Ta6SnSb [Pm-3] was studied in DFT-LDA (remark: doubtful: it includes the strain energy of another functional's geometry), where its mixing energy relative to Ta3Sb and Ta3Sn in the Pm-3n structure equals -4.417 meV atom⁻¹.